{"formula": "the reaction cyclo[CCH(O)CH2CH2CHCHCH2CH2]* + O* → cyclo[CCH(O)CH2CH2CCHCH2CH2]* + OH* on Ir(100)", "xc": "rev-vdW-DF2", "remark": "not checked against measurements", "reaction energy E_rxn, non-interacting separate adsorbates [eV]": -0.60}
{"formula": "pristine β-Ga2O3(010)", "case": "ligand transfer O* + Hacac → O-H* + acac*, which hands acac to a top Ga atom (originally bonded to 3 O), in-plane supercell area: 1.37 nm2", "xc": "HSE06-D3(BJ)//r²SCAN+rVV10", "remark": "not checked against measurements; the surface is metastable, as it has a lower form", "energy change of reaction from isolated reactants to product, with the surface in its lowest-energy structure found [eV]": -3.82}
{"formula": "fluorinated monoclinic HfO2(-111), with 18.3 F per nm²", "case": "ligand transfer F* + AlCl3 → Cl* + AlFCl2, which hands Cl to a top Hf atom (originally bonded to 5 F and 3 O), 1.31 nm² cell", "xc": "rev-vdW-DF2//r²SCAN+rVV10", "remark": "not checked against measurements; other bonds change too; the starting site has a lower form; the surface is metastable, as it has a lower form", "energy of the separated products relative to the most strongly bound state found [eV]": 1.59}
{"formula": "methyl-terminated OSG (SiCOH) with Me/Si ≈ 0.33 (Si30C10O55H30 cell)", "case": "reaction Si-O + CH3OH → Si-OCH3 + H-O of one molecule with one Si-O bond, lowest located in a site search for this bond type", "xc": "r²SCAN+rVV10", "remark": "this method missed its lab check on reaction energies; the glass is a bond-switching model", "energy of reaction from the separated gas molecule and glass, negative when energetically favored [eV]": -0.80}
{"formula": "surface reaction MoO2Br2* + SiCl3* ⟶ MoO2Br* + SiBrCl3* on the Si-terminated Mo5Si3(110) slab", "xc": "rev-vdW-DF2", "remark": "this method puts whole depositions too far uphill", "reaction energy E_rxn, non-interacting separate adsorbates [eV]": 1.03}
{"formula": "(110) MgF2", "case": "ligand transfer F* + TiCl4 → Cl* + TiFCl3, which hands Cl to a top Mg atom (originally bonded to 5 F), in-plane supercell area: 1.58 nm2", "xc": "HSE06-D3(BJ)//r²SCAN+rVV10", "remark": "not checked against measurements; the ligand ends on another atom", "reaction energy from the separated reactants to the separated products [eV]": 0.08}
{"formula": "reaction Al(CH3CH(CH2)CH3)2(Cp)* → Al(CH3CH(CH2)CH3)2* + (Cp)* on Al/Cu-terminated θ-CuAl2(101)", "xc": "optB88-vdW//rev-vdW-DF2", "remark": "this method puts whole depositions too far uphill", "reaction energy E_rxn, non-interacting separate adsorbates [eV]": -0.18}
{"formula": "HCHO* → HCO* + H* over Mo(110) carrying 1.1 PhMe/nm²", "case": "periodic surface cell of 1.75 square nanometres", "xc": "RPBE//rev-vdW-DF2", "remark": "not checked against measurements", "reaction energy E_rxn, non-interacting separate adsorbates [eV]": -0.42}
{"formula": "dissociation of adsorbed CHCCHCHO into adsorbed CHCCHCO and H on Rh(100)", "xc": "RPBE//rev-vdW-DF2", "remark": "not checked against measurements", "reaction energy E_rxn, non-interacting separate adsorbates [eV]": -0.10}
{"formula": "AlH(CH3)2* dissociation to Al(CH3)2* and H* on the Al/Ni-terminated NiAl(110) surface with 22.4 preadsorbed Ni atoms per nm²", "case": "periodic surface cell of 0.94 square nanometres", "xc": "r²SCAN+rVV10//rev-vdW-DF2", "remark": "this method puts whole depositions too far uphill; the surface itself rearranges; may include the slab's own magnetism; the program warned about an electronic state; the layer rearranges into a higher form than its reference, and a lower one may exist; an adsorbed state may be short-lived; it may split as it lands", "reaction energy E_rxn, non-interacting separate adsorbates [eV]": -0.25}
{"formula": "the reaction Al(CH3CH(CH2)CH3)(acac)* → Al(acac)* + CH3CH(CH2)CH3* on Al-terminated Ni2Al3(10-11)", "case": "acac: acetylacetonate", "xc": "r²SCAN+rVV10//rev-vdW-DF2", "remark": "this method puts whole depositions too far uphill", "reaction energy E_rxn, non-interacting separate adsorbates [eV]": 0.50}
{"formula": "Ge(111) terminated with one H per outermost Ge atom", "case": "etch step (*Ge)2GeI2 + I(g) → (*Ge)GeI3 + *Ge• (I• breaking the Ge-Ge back bond; once the site has reacted with 1 HI), in-plane supercell area: 1.25 nm2", "xc": "r²SCAN+rVV10", "remark": "not checked against measurements; its electronic state is in doubt; without the halogen atom's spin-orbit coupling", "reaction energy ΔE_r from the isolated reactants to the product [eV]": -0.62}
{"formula": "fluorine-covered rutile TiO2(110) slab with 5.2 atop and 5.2 bridge-site F atoms per nm²", "case": "etch step *TiF2 + *O + HF(g) + H2O(g) → *TiF2-F + *O-H + H2O(g) (HF splitting its H-F bond over TiF2 and O, with H2O as the proton's relay), site with one Ti initially coordinated to four O (1.86, 1.90, 1.90, 2.02 Å) and two F (1.97, 1.97 Å), 1.15 nm² surface cell", "xc": "rev-vdW-DF2//r²SCAN+rVV10", "remark": "not checked against measurements; an adsorbed atom ends beneath the surface; other bonds change too; sensitive to the slab's thickness; the surface is metastable, as it has a lower form", "reaction energy from the separated reactants to the separated products, at the best site found [eV]": -1.06}
{"formula": "amorphous phase of GeS2", "case": "reaction S-S + HBr → S-Br + H-S of one molecule with one S-S bond, mean value for 3 representative bonds", "xc": "rev-vdW-DF2 on r²SCAN+rVV10 geometries", "remark": "the same calculation in r2SCAN+rVV10 missed its lab check on reaction energies; a learned potential made the glass; many such bonds gave no path", "energy of reaction from the separated gas molecule and glass, negative when energetically favored [eV]": 0.26}
{"formula": "the reaction Al(C2H5)(dmap)* → Al(dmap)* + C2H5* on Al/Cu-terminated η2-CuAl(001) (axes b < c < a)", "case": "dmap: 1-dimethylamino-2-propoxide", "xc": "r²SCAN+rVV10//rev-vdW-DF2", "remark": "this method puts whole depositions too far uphill", "reaction energy E_rxn, non-interacting separate adsorbates [eV]": -0.16}
{"formula": "dissociation of adsorbed Al(CH3CH(CH2)CH3)3I into adsorbed Al(CH3CH(CH2)CH3)2I and adsorbed CH3CH(CH2)CH3 on Al-terminated D0₂₃-ZrAl3(110)", "xc": "rev-vdW-DF2", "remark": "this method puts whole depositions too far uphill; an adsorbate has partly split", "reaction energy E_rxn, non-interacting separate adsorbates [eV]": -0.35}